Simulation summary

According to GGA-PBEsol, a (110)-oriented slab of GeMnRhTi (approximately 13 Å thick, with Sn on the outermost Ge sites) has a D(E) averaged from about 0.2 eV below to about 0.2 eV above EF of 0.558 states/eV per atom, a spin polarization near the Fermi level of -35.99 % and a maximum site-projected spin moment of 2.582 μB.
At the optB88-vdW level, a (110)-oriented surface of Au2CuPd2 (C2/m, no. 12) (14.1 Å thick) shows a D(E) averaged from about 0.2 eV below to about 0.2 eV above EF of 0.521 states/eV per atom.
According to vdW-DF3-opt1, the (11-20) surface of SrZn2In (R3m) (6.6 Å film) (remark: doubtful) has a D(E) averaged from about 0.2 eV below to about 0.2 eV above EF of 0.542 states/eV per atom.
According to GGA-PBEsol, L12 Pd3Pu (Pm-3m, no. 221) has a D(E) averaged from about 0.2 eV below to about 0.2 eV above EF of 6.132 states/eV per atom and an average vF of 0.789 10⁵ m/s.
According to r2SCAN+rVV10, CCr2Pd2 (R-3m, no. 166) has a D(E) averaged from about 0.2 eV below to about 0.2 eV above EF of 1.067 states/eV per atom.
At the GGA-PBEsol level, a (110)-oriented surface of HfMgZn2 (Fm-3m, no. 225) (4.6 Å thick) shows a D(E) averaged from about 0.2 eV below to about 0.2 eV above EF of 0.942 states/eV per atom.
At the HSE06 hybrid DFT level, a (11-20)-oriented surface of AlSr (R-3m, no. 166) (6.7 Å thick) shows a D(E) averaged from about 0.2 eV below to about 0.2 eV above EF of 0.605 states/eV per atom.
According to r2SCAN meta-GGA, the (100) surface of Pt4Cu3 (I4/mmm) (4.1 Å film) has a D(E) averaged from about 0.2 eV below to about 0.2 eV above EF of 1.119 states/eV per atom.
At the GGA-PBEsol level, a (100)-oriented surface of NiPt2 (I4/mmm, no. 139) (8.1 Å thick) shows a D(E) averaged from about 0.2 eV below to about 0.2 eV above EF of 1.831 states/eV per atom, a spin polarization near the Fermi level of -30.23 % and a maximum site-projected spin moment of 0.843 μB.
According to r2SCAN meta-GGA, a (010)-oriented surface of AuBaBiPtSb (P21/m, no. 11) (7.2 Å thick) (remark: doubtful) has a D(E) averaged from about 0.2 eV below to about 0.2 eV above EF of 0.569 states/eV per atom.
At the HSE06 hybrid DFT level, a (11-20)-oriented surface of Rh2Ru (P-3m1, no. 164) (6.7 Å thick) shows a D(E) averaged from about 0.2 eV below to about 0.2 eV above EF of 0.790 states/eV per atom.
According to HSE06 hybrid DFT, a (11-20)-oriented surface of Bi2CaSc (R-3m, no. 166) (12.7 Å thick) has a D(E) averaged from about 0.2 eV below to about 0.2 eV above EF of 0.351 states/eV per atom.
At the r2SCAN+rVV10 level, a (100)-oriented surface of Rh2ScSi2 (I4/mmm, no. 139) (5.9 Å thick) shows a D(E) averaged from about 0.2 eV below to about 0.2 eV above EF of 0.474 states/eV per atom.
At the WC level, a (100)-oriented slab of Mo4Nb3W4 (roughly 14 angstroms thick, using the ordered phase's crystallographic axes, outermost tungsten atoms replaced by tantalum) shows a D(E) averaged from about 0.2 eV below to about 0.2 eV above EF of 0.760 states/eV per atom.
At the GGA-PBEsol level, a (110)-oriented surface of AuZr (P4/mmm, no. 123) (10.7 Å thick) shows a D(E) averaged from about 0.2 eV below to about 0.2 eV above EF of 1.218 states/eV per atom.
According to r2SCAN meta-GGA, the (100) surface of YRhBi2 (P4/nmm) (9.0 Å film) has a D(E) averaged from about 0.2 eV below to about 0.2 eV above EF of 0.399 states/eV per atom.
At the GGA-PBEsol level, a (100)-oriented slab of Ag8Cu (thickness ≈ 9 Å, indexed as {731} in the underlying cubic cell, Au substituted for the outermost Ag) (remark: doubtful) shows a D(E) averaged from about 0.2 eV below to about 0.2 eV above EF of 0.271 states/eV per atom.
According to GGA-PBEsol, a (100)-oriented surface of SnTe5 (P2/m, no. 10) (11.0 Å thick) has a D(E) averaged from about 0.2 eV below to about 0.2 eV above EF of 0.496 states/eV per atom.
According to r2SCAN+rVV10, the (001) surface of YGe (I41/amd) (5.3 Å film) (remark: doubtful) has a D(E) averaged from about 0.2 eV below to about 0.2 eV above EF of 0.692 states/eV per atom.
According to GGA-PBEsol, OSc2Sn2Ti2 (I4/mmm, no. 139) has a D(E) averaged from about 0.2 eV below to about 0.2 eV above EF of 0.789 states/eV per atom, a Voigt–Reuss–Hill shear modulus of 33.73 GPa, a Young's modulus E in the Hill approximation of 91.64 GPa, an elastic stiffness coefficient c11 of 151.7 GPa, an elastic stiffness coefficient c12 of 123.6 GPa and an elastic stiffness coefficient c13 of 54.41 GPa.
At the GGA-PBEsol level, a (110)-oriented surface of BiPu (Fm-3m, no. 225) (11.1 Å thick) (remark: not the ground state) shows a D(E) averaged from about 0.2 eV below to about 0.2 eV above EF of 5.399 states/eV per atom, a spin polarization near the Fermi level of 93.21 % and a maximum site-projected spin moment of 5.148 μB.
At the EV93 level, a (110)-oriented surface of CuGaNiRh (F-43m, no. 216) (10.2 Å thick) shows a D(E) averaged from about 0.2 eV below to about 0.2 eV above EF of 0.659 states/eV per atom.
At the r2SCAN meta-GGA level, a (001)-oriented surface of CoPdY4 (C2/c, no. 15) (5.1 Å thick) shows a D(E) averaged from about 0.2 eV below to about 0.2 eV above EF of 0.814 states/eV per atom.
At the r2SCAN meta-GGA level, a (10-10)-oriented surface of HgLaPd (P-62m, no. 189) (13.4 Å thick) shows a D(E) averaged from about 0.2 eV below to about 0.2 eV above EF of 0.750 states/eV per atom.
At the HISS level, a (100)-oriented surface of CoGe2 (C2/m, no. 12) (10.8 Å thick) shows a D(E) averaged from about 0.2 eV below to about 0.2 eV above EF of 0.323 states/eV per atom.
At the GGA-PBEsol level, Ti2RuSi2 (P4/mbm) shows a D(E) averaged from about 0.2 eV below to about 0.2 eV above EF of 0.646 states/eV per atom, a Voigt–Reuss–Hill shear modulus of 107.3 GPa, a Young's modulus E in the Hill approximation of 269.9 GPa, an elastic stiffness coefficient c11 of 340.8 GPa, an elastic stiffness coefficient c12 of 152.0 GPa and an elastic stiffness coefficient c13 of 125.4 GPa.
According to GGA-PBEsol, a (101)-oriented surface of GaSc2Sn3 (I41/amd, no. 141) (8.2 Å thick) has a D(E) averaged from about 0.2 eV below to about 0.2 eV above EF of 0.678 states/eV per atom.
According to r2SCAN meta-GGA, CoIr2Mo (I4/mmm, no. 139) has a D(E) averaged from about 0.2 eV below to about 0.2 eV above EF of 0.535 states/eV per atom, an average vF of 4.997 10⁵ m/s, a spin polarization near the Fermi level of -8.62 % and a maximum site-projected spin moment of 1.782 μB.
At the BLYP level, Sr2Ni3 (Immm) shows a D(E) averaged from about 0.2 eV below to about 0.2 eV above EF of 0.723 states/eV per atom.
According to r2SCAN meta-GGA, a (10-10)-oriented surface of CaCuSn (P-62m, no. 189) (19.1 Å thick) has a D(E) averaged from about 0.2 eV below to about 0.2 eV above EF of 0.467 states/eV per atom.
According to HSEsol, a (100)-oriented surface of AlCaPt (Pnma, no. 62) (7.1 Å thick) has a D(E) averaged from about 0.2 eV below to about 0.2 eV above EF of 0.575 states/eV per atom.
At the rev-vdW-DF2 level, a (110)-oriented surface of AlCrFe2 (P4/mmm, no. 123) (7.8 Å thick) shows a D(E) averaged from about 0.2 eV below to about 0.2 eV above EF of 0.930 states/eV per atom and a maximum site-projected spin moment of 0.091 μB.